First-principles data

| compound | case | theory | remark | Al-F distance in the product between the atoms that were meant to bond [Å] |
|---|---|---|---|---|
| OH/H₂O-terminated AlN(0001) (3:1 ratio, one ligand on every top Al) | etch step *Al + *OH + HF(g) → *Al-F + H2O(g) (HF turning OH into H2O), 1.00 nm² supercell | r2SCAN+rVV10 | the polar slab has an unscreened field; the surface is metastable, as it has a lower form | 3.53 |